Calculated properties

1. calcium iridium indium germanide Ca₃IrIn₃Ge₂ (space group P-62m, No. 189): r²SCAN density of states at the Fermi level with spin-orbit coupling 0.66 per eV per atom
2. Ta2ReBe2 (space group P4/mbm): r²SCAN electron count per formula unit in the interstitial region 0.89